Calculated properties

Pd$_{5}$Si$_{3}$ [Pnma, no. 62] (spin polarisation off) was studied in r2SCAN, where its energy of formation equals -0.55 eV per atom.
(BF3)(PF3) [P21] was studied in r2SCAN+rVV10, where its density equals 2.26 g/cm³, its energy above competing phases equals 21 meV/atom and its cohesive energy equals 4.65 eV/atom.
O$_{4}$SeSn$_{2}$ [Cm, no. 8] was studied in r2SCAN+rVV10, where its energy of formation equals -1.62 eV per atom.
Within r2SCAN, La3V4O12 [Pm] is found to have a largest atomic moment of 0.97 μB, a magnetisation of 0.00 T and a lead of parallel spins over the best other order of -49 meV per magnetic atom.